Formula, Space group, Method, Elastic constant C44 [GPa], Poisson's ratio (Hill average), Longitudinal speed of sound in a polycrystal [km/s], Transverse speed of sound in a polycrystal [km/s], Elastic Debye temperature [K]
YGaGe2, P4/mmm, MACE-MPA-0 (machine-learned potential), 27.77, 0.358, 4.006, 1.882, 231.8